Simulation summary

We ran transition-state theory on optB88-vdW//r2SCAN+rVV10 (no better than guessing on published processes) on the initial uptake of bis(cyclopentadienyl)ruthenium after the inhibitor 3-hexyne (100 Pa; a layer with a one-molecule gap in each cell wherever it stays) on clean TiN(100) versus amorphous SiO2 with a surface OH density of 4.1 per nm² (gas-phase precursor at a pressure of 10 Pa) (remark: r2SCAN+rVV10 missed its lab check on sticking probabilities; first steps on ideal surfaces, not a film's selectivity; one patch of a glass that a learned potential made; the limits are for a further step that takes 1 s or no time; the slab has a lower form; this approach missed its lab check on selectivity; uptake on TiN(100) is rough) and found that its lower-bound log₁₀ uptake-rate ratio, TiN(100)/SiO2, at 150 °C is 3.3, its lower-bound log₁₀ uptake-rate ratio, TiN(100)/SiO2, at 250 °C is 1.9, its lower-bound log₁₀ uptake-rate ratio, TiN(100)/SiO2, at 350 °C is 0.9, its upper limit of the base-10 logarithm of the uptake rate on TiN(100) relative to SiO2 at 150 °C is 6.1, its upper limit of the base-10 logarithm of the uptake rate on TiN(100) relative to SiO2 at 250 °C is 4.1 and its upper limit of the base-10 logarithm of the uptake rate on TiN(100) relative to SiO2 at 350 °C is 2.8.